Simulation summary

At the r2SCAN level, ScVRh<sub>2</sub> (space group Fm-3m) shows a net magnetization of 0.00 μ_B/atom.

According to r2SCAN, Tb<sub>2</sub>Er<sub>2</sub>Fe<sub>2</sub>NiCuC<sub>4</sub> (space group P-4m2) has a ρ of 8.43 g/cm3, an energy relative to competing phases of 31 meV atom⁻¹ and a density of states at the Fermi level of 0.26 per eV per atom.

According to spin-polarised G0W0 from HSE06, Cu2MnSiO4 (space group I-42m) (start: HSE06) has an E(lowest unoccupied d) − E<sub>CBM</sub> (G₀W₀/HSE06) of 3.18 eV.

At the the learned potential PET-MAD, at its own relaxed structure and not DFT's level, RhGaSb (space group Cmce) shows a volume V after geometry optimisation with a machine-learned force field of 18.57 Å³ per atom, a ML-potential energy of formation for structures optimised with the same potential of -0.355 eV/atom and a machine-learned force field energy above the hull of competing phases at MLFF-optimised geometries of 202 meV atom⁻¹.